Simulation summary

crystal; symmetry; case; theory; remark; result
WSi₂; I4/mmm, #139; W-site Nb at a (110) planar stacking fault (SF), one half-crystal displaced by 1/4[11̄1] relative to the other; RPBE on r2SCAN geometries; not checked against measurements; "segregation energy at the site closest to the fault plane (negative = bound) -0.091 eV; minimum segregation energy among sites near the fault, negative if attractive -0.129 eV"
W; Im3̄m, #229; substitutional Se solute on the W site at a coherent (112) twin boundary; RPBE on r2SCAN geometries; not checked against measurements; "segregation energy at the site closest to the fault plane (negative = bound) -0.182 eV; minimum segregation energy among sites near the fault, negative if attractive -0.527 eV"
Al3Sc; Pm-3m; Ni on Al's site at the antiphase boundary on (111), with a shift of 1/2[1-10]; RPBE on rescaled r2SCAN geometries (VASP); not checked against measurements; "segregation energy at the site closest to the fault plane (negative = bound) 0.277 eV; minimum segregation energy among sites near the fault, negative if attractive 0.111 eV"
Ru; P6₃/mmc, #194; N interstitial at the (0001) I2 stacking fault; RPBE on r2SCAN geometries; not checked against measurements; E_seg at the most favorable fault site, negative for attraction to the fault -1.623 eV
InAs; F4̄3m, #216; As_In at the (111) intrinsic stacking fault, in the q = 0 charge state; r2SCAN (VASP); not checked against measurements; "segregation energy at the site closest to the fault plane (negative = bound) -0.052 eV; change in the fault energy per 1% of sites (of the In sites, estimated for a dilute random solution) -0.9 mJ/m²"
substitutional Ge at a top-layer Al site of the Al-terminated θ-CuAl₂(001) surface; -; -; r2SCAN+rVV10 on rescaled rev-vdW-DF2 geometries; "the same calculation in rev-vdW-DF2 missed its lab check on pure metals; reference state: not fully relaxed; reference state: run without spin, though it may be magnetic"; impurity segregation energy, E(this site) − E(same site type 4.7 Å deep) -0.48 eV
RuAl; Pm-3m; Hf on Al's site at the antiphase boundary on (112), with a shift of 1/2[11-1], after sliding sideways from the ideal structure; PBEsol on r2SCAN geometries; not checked against measurements; "segregation energy at the site closest to the fault plane (negative = bound) 0.225 eV; minimum segregation energy among sites near the fault, negative if attractive 0.096 eV"
InP; F4̄3m, #216; interstitial copper at an intrinsic stacking fault on the (111) plane, in the q = +1 charge state; PBEsol on rescaled r2SCAN geometries (VASP); "not checked against measurements; uncertain by about 0.005 eV from the potential step across the fault"; minimum segregation energy over sites in the planar fault, for the side of the polar fault on which the defect has the lower energy, negative if bound to the fault 0.003 eV
BN; F-43m; O on N's site at the intrinsic stacking fault on (111), charge +1; PBEsol on r2SCAN geometries; not checked against measurements; "dopant segregation energy at the site closest to the fault plane, taken from the side of the polar fault with the lower dopant energy, negative values meaning segregation is favored 0.026 eV; dopant segregation energy at the most favorable site near the fault, taken from the side of the polar fault with the lower dopant energy, negative values meaning segregation is favored -0.021 eV"
GaN; P6₃mc, #186; B_Ga at the (112̄0) prismatic stacking fault, 1/2[11̄01] shift, net charge 0 in units of the elementary charge; HSE06 on r2SCAN geometries; not checked against measurements; "segregation energy at the site closest to the fault plane (negative = bound) -0.090 eV; minimum segregation energy among sites near the fault, negative if attractive -0.283 eV"
Hf; P6₃/mmc, #194; B interstitial at the (0001) I2 stacking fault; PBEsol on r2SCAN geometries; not checked against measurements; E_seg at the most favorable fault site, negative for attraction to the fault -0.442 eV
ZnO; P63mc; In on Zn's site at the prismatic stacking fault on (11-20), with a shift of 1/2[1-101], charge +1; HSE06 on r2SCAN geometries; not checked against measurements; segregation energy at the site closest to the fault plane (negative = bound) -0.023 eV
AlAs; F4̄3m, #216; oxygen on an arsenic site at an antiphase domain boundary lying on (110), after in-plane rigid-body translation from the ideal configuration, in the +1 charge state; DFT-r2SCAN; "not checked against measurements; the reference site may not be converged; the charge may not stay on the guest"; segregation energy at the site closest to the fault plane (negative = bound) -0.594 eV
InN; P6₃mc, #186; N-site C at an IDB* on the (101̄0) plane, in the q = -1 charge state; PBEsol on r2SCAN geometries; not checked against measurements; "segregation energy at the site closest to the fault plane (negative = bound) 0.140 eV; minimum segregation energy among sites near the fault, negative if attractive -0.034 eV"
B substituting for one Cu atom at a depth of 1.2 Å in Cu(110); -; boron relaxes away from the ideal site; RPBE on rescaled rev-vdW-DF2 geometries; "the same calculation in rev-vdW-DF2 missed its lab check on pure metals; a whole plane shifted sideways, so it may depend on the slab's size; reference state: a whole plane shifted sideways, so it may depend on the slab's size"; impurity segregation energy, E(this site) − E(same site type 3.7 Å deep) -0.45 eV
SiC; P6₃mc, #186; selenium occupying the silicon site at a triple Shockley fault with (5,3) stacking on the (0001) plane, 4H, Zhdanov sequence towards the Si face, q = 0; PBEsol on rescaled r2SCAN geometries (VASP); "not checked against measurements; a lower structure may be missing"; "E_seg (site nearest the SF plane vs. bulk k site, negative = bound) 0.110 eV; energy of segregation from the cubic site of the bulk crystal to the preferred site close to the fault (negative when bound) -0.030 eV"